Calculated properties

Crystal	Case	Theory	Remark	Shift of the vacuum level from the unmodified surface (against the potential deep in the slab) [eV]
otherwise clean, siloxane-terminated (0001) surface of α-quartz SiO2 at an adsorbed HCl coverage of 2.8 nm⁻²	1.44 nm² surface cell	r2SCAN+rVV10	a rebuilt layer, which a real surface needn't reach	-0.12
initially adsorbate-free monoclinic HfO2(-111) after uptake of 0.8 HF per nm²	1.31 nm² surface cell	RPBE//r2SCAN+rVV10	a rebuilt layer, which a real surface needn't reach	-0.14
Si(100)-(2×1), with one H on each dimer atom, after adsorbing 0.8 HF per nm²	1.18 nm² cell	RPBE//r2SCAN+rVV10	a rebuilt layer, which a real surface needn't reach; r2SCAN+rVV10 missed its lab check on level shifts	0.14
TiO2(110) (rutile, initially clean) + 2.6 HF(ads) per nm²	1.15 nm² surface cell	r2SCAN+rVV10	a rebuilt layer, which a real surface needn't reach; sensitive to the slab's thickness	0.08